Crystal; Space group; System; Method; Remark; Result; lab value
ordered Ga₀.₅Al₀.₅N; P3m1, No. 156; -1% biaxial strain in the (0001) plane; SCAN; -; computed band gap 3.01 eV; -
La₂BiAlO₆ (lanthanum bismuth aluminum oxide); Fm-3m, No. 225; -; DFT (PBE); doubtful: it includes the strain energy of another functional's geometry; formation energy -2.41 eV/atom; -
Li₄ScNbN₄ (lithium scandium niobium nitride); P2/m, No. 10; -; HSE06 hybrid DFT; -; computed band gap 1.86 eV; -
Cs₂PdI₆ (cesium palladium iodide); I4/mmm, No. 139; +0.5% biaxial strain in the (001) plane; WC; -; volume 39.5 Å³/atom; -
rutile (titanium(IV) oxide); -; -; vdW-DF; -; hole mass (harmonic mean over directions) 3.094 m_e; TiO2 (anatase, I41/amd): hole mass 0.8 m_e (298 K)
SnS₂ (stannic sulfide); -; 2D sheet; DFT (PBEsol); without LO-TO splitting; highest zone-center phonon frequency 357 cm-1; -
Ag₃Zn₃Ge₂ (silver zinc germanide); Pmm2, No. 25; +0.8% biaxial strain in the (001) plane; PBE+D3; -; density of states within about 0.2 eV of the Fermi level 0.336 states/eV per atom; -
LaYTi₂O₆ (lanthanum yttrium titanium oxide); P4/mmm, No. 123; -; MACE-MPA-0 (machine-learned potential); -; elastic constant C44 57.20 GPa; -
intermetallic MgHfFe₂Pt₂; Imm2, No. 44; -; MACE-MPA-0 (machine-learned potential); without LO-TO splitting; highest zone-center phonon frequency 298 cm-1; -
Sr₂BiCrO₅ (strontium bismuth chromium oxide); Ima2, No. 46; -; PBE+U; -; formation energy -2.34 eV/atom; -
β-Ge3N4; P63/m; -4.5% biaxial strain in the (0001) plane; HSEsol; -; computed band gap 3.86 eV; -
ZrPt₂Se₆ (zirconium platinum selenide); P-3m1, No. 164; -; SCAN; -; density of states within about 0.2 eV of the Fermi level 0.127 states/eV per atom; -
Sr₂ZrRuO₆ (strontium zirconium ruthenium oxide); I4/m, No. 87; -; DFT-LDA; -; net magnetic moment 0.19 μB/atom; -
ScAlO3; R32; +2% uniaxial strain along [0001]; DFT-LDA; -; computed band gap 4.33 eV; -
ordered Hf₀.₅Zr₀.₅S₂; -; 2D sheet, +3% uniaxial strain in its plane, at right angles to a shortest lattice vector, other dimensions held; PBE0@PBE; -; electron affinity 4.42 eV; -
cubic TiS2; Fd-3m; -; DFT (PBEsol); -; "longitudinal speed of sound in a polycrystal 5.318 km/s; transverse speed of sound in a polycrystal 3.060 km/s; elastic Debye temperature 382.5 K"; TiS2 (P-3m1): Debye temperature 234 K (powder, calorimetric, from T^3 term, counting one atom per formula unit, low-temperature heat capacity)